First-principles data

anti-ThCr2Si2-type Gd2BiO2, biaxial ε∥ = +2%, (001) plane; HSE12s; average DOS within approximately ±0.2 eV of the Fermi level 0.114 states/eV per atom; electron spin polarization in an energy window around EF -1.98 %; maximum local spin moment 6.961 Bohr magnetons; elastic strain energy 9.329 meV per atom; average of the two in-plane principal stresses (tension taken as positive) 3.431 GPa
V2SnPt2Te10 in Cm; rVV10; average DOS within approximately ±0.4 eV of the Fermi level 0.567 states/eV per atom; electron spin polarization in an energy window around EF 29.40 %; maximum local spin moment 1.744 Bohr magnetons
MgSnCl6 in P312; r2SCAN meta-GGA; Debye temperature derived from elastic moduli 299.3 K
SnS3 in P2_1/m, at a pressure of 1.5 GPa; rev-vdW-DF2; average volume per atom 22.6 Å^3/atom
Sc2InGaO6 in R-3, R-3 ordered phase, 33% dissimilar pairs; MACE-MPA-0 (machine-learned potential); relative energy vs. the R-3 ordering with 67% heteroatomic pairs -36.33 meV per atom
LN-type ZnSnO3, biaxial ε∥ = +0.75%, (11-20) plane; DFT (PBEsol); hole effective mass (harmonic mean over directions) 2.201 m_0; elastic strain energy 0.959 meV per atom; average of the two in-plane principal stresses (tension taken as positive) 2.063 GPa
HfTaRu2O8 in C2/m; DFT (PBEsol); magnetic moment per atom 0.10 μB/atom
CsK2InBr4 in I4/mmm, at 1 GPa; HSE06 hybrid DFT; theoretical Eg 3.22 eV
Cs2PuO2F4 in C2/m; SevenNet-0 (machine-learned potential); average volume per atom 21.3 Å^3/atom
In3GaAl2As6 in C222; SCAN0; theoretical Eg 1.87 eV
Ru3Ge in Fm-3m; r2SCAN meta-GGA (remark: doubtful); average volume per atom 14.1 Å^3/atom
KBe4As3 in P4/mmm; optPBE-vdW; E_f -0.30 eV atom⁻¹
V5Ta in P-62m; DFT (PBEsol); average volume per atom 14.2 Å^3/atom
Y3Cu2In3 in P-62m; SevenNet-l3i5 (machine-learned potential); lowest zone-center optical phonon frequency (negative if imaginary) 61.92 1/cm
LaAu2CdGa2 in P-3m1, [0001] axis strained uniaxially by +3%; r2SCAN meta-GGA; average DOS within approximately ±0.2 eV of the Fermi level 0.467 states/eV per atom; axial stress under uniaxial loading (tensile positive) 1.993 GPa
ZrGeSi2O8 in Pm; DFT (PBEsol); hole effective mass (harmonic mean over directions) 1.676 m_0